Simulation summary

Compound & Symmetry & Method & Result \\
\hline
K2SnHfSe4 & P2/m & r2SCAN meta-GGA & mean Se–neighbor distance (6 nearest neighbors) 3.071 Å \\
NaLaSeS & C2/m & r2SCAN meta-GGA & mean Se–neighbor distance (6 nearest neighbors) 3.037 Å; mean S–neighbor distance (6 nearest neighbors) 2.971 Å \\
Sn2GeSe2S & Cm & DFT (PBEsol) & mean Se–neighbor distance (6 nearest neighbors) 2.903 Å; mean S–neighbor distance (6 nearest neighbors) 2.869 Å \\
Sc6Si2TeSe3 & C2 & r2SCAN meta-GGA & mean Se–neighbor distance (6 nearest neighbors) 2.792 Å; mean Te–neighbor distance (6 nearest neighbors) 2.897 Å \\
Ga6Sb3Se2S & C2/m & DFT (PBEsol) & mean Se–neighbor distance (6 nearest neighbors) 2.738 Å; mean S–neighbor distance (6 nearest neighbors) 2.658 Å \\
PbSn3Te2Se2 & Cmmm & r2SCAN meta-GGA & mean Se–neighbor distance (6 nearest neighbors) 3.126 Å \\